Compound & Space group & Theory & Result \\
\hline
Rb4Sr3UO8 & R-3m & DFT-r2SCAN & occupation n_4p per Rb atom 5.9; rubidium 4p band centre (filled states only, valence band top at zero) -11.13 eV; occupation n_6d per U atom 1.7; uranium 6d band centre (filled states only, valence band top at zero) -3.69 eV; occupation n_5f per U atom 2.4; uranium 5f band centre (filled states only, valence band top at zero) -2.66 eV \\
Ca8AuGa2 & C2/m & DFT-r2SCAN & 44 component of the elastic stiffness tensor in Voigt notation 25.2 GPa; 55 component of the elastic stiffness tensor in Voigt notation 11.6 GPa; 66 component of the elastic stiffness tensor in Voigt notation 24.4 GPa; 15 component of the elastic stiffness tensor in Voigt notation -5.8 GPa; 25 component of the elastic stiffness tensor in Voigt notation -0.2 GPa; 35 component of the elastic stiffness tensor in Voigt notation -2.2 GPa \\
Cu5Ag & Pmmm & DFT-r2SCAN & occupation n_3d per Cu atom 9.8; DOS-weighted average of E − EF over occupied Cu 3d states -2.89 eV; occupation n_4d per Ag atom 9.8; DOS-weighted average of E − EF over occupied Ag 4d states -5.26 eV \\
rhombohedral Ac₂Ni₂Se & R3̄m & r2SCAN+rVV10 & dNN(Ni–Ni) 2.41 Å; nearest-neighbour Ac–Ni distance 3.13 Å; nearest-neighbour Ac–Se distance 3.22 Å \\